First-principles data

monoclinic Fe7Co3Al10 intermetallic in P2/m was studied in r²SCAN, where its formation energy from the elements equals -0.30 eV per atom.
tetragonal cesium manganese oxide (CsMnO2) in I41/amd was studied in r2SCAN+U, where its formation energy from the elements equals -1.77 eV per atom.